| Compound | Symmetry | Theory | Volume [Å³ per atom] |
|---|---|---|---|
| Pt2SrPbO6 | P-6m2 | SevenNet-l3i5 (machine-learned potential) | 15 |